Simulation summary

* LaAl2BiO6 in R32: MACE-MPA-0 (machine-learned potential) ΔE$_f$ -2.83 eV atom⁻¹
* LiScIr$_4$O$_8$ in F$\bar{4}$3m: LDA (remark: doubtful: it includes the strain energy of another functional's geometry) ΔE$_f$ -1.36 eV atom⁻¹
* Cu$_5$NiSn$_2$ in Amm2, -1% biaxial strain in the (010) plane: PET-OMat-S (machine-learned potential) average volume per atom 14.0 Å^3/atom
* Bi$_2$S$_3$ (bismuth sulfide) in R$\bar{3}$m, -2% uniaxial strain along [11-20]: PBE+D3(BJ) total energy per atom referenced to zero strain 2.441 meV per atom, uniaxial stress σ (positive in tension) -1.478 GPa